Simulation summary

At the r2SCAN+U level, Fe<sub>2</sub>Sc<sub>4</sub>O<sub>9</sub> (#165) shows a magnetic moment per atom of 0.00 μB per atom. According to DFT (r2SCAN), B4Ti3Zn (Pmmm, No. 47) has a magnetic moment per atom of 0.00 μB per atom. At the r2SCAN+rVV10 level, Cd<sub>5</sub>Se<sub>4</sub>S (#82) shows a magnetic moment per atom of 0.00 μB per atom. At the hybrid DFT (HSE06) level, Ba4InNbO8 (Cmmm) shows a magnetic moment per atom of 0.00 μB per atom. According to DFT (r2SCAN), BaPd2Al (Pmmn) has a magnetic moment per atom of 0.00 μB per atom. At the HSE06+D3 level, ZrSnTe<sub>4</sub> (#36) shows a magnetic moment per atom of 0.00 μB per atom. At the r2SCAN+rVV10 level, BaCa<sub>2</sub>MgSi<sub>2</sub>O<sub>8</sub> (#147) shows a magnetic moment per atom of 0.00 μB per atom. According to DFT (r2SCAN), BaMg2S3 (Immm) has a magnetic moment per atom of 0.00 μB per atom. At the r2SCAN+U level, Ni<sub>34</sub>Zr<sub>3</sub>O<sub>40</sub> (#139) shows a magnetic moment per atom of 0.00 μB per atom.